When Hf-site In (InHf) in monoclinic hafnia (P21/c) (N↑ − N↓ equivalent to 2 μB at q = +1 and 1 μB at q = 0) is calculated with HISS (remark: the same atoms are lower as another defect; the host also self-traps holes; such values missed their lab check), the Franck-Condon photoionization energy for hole release from charge +1 is 2.24 eV.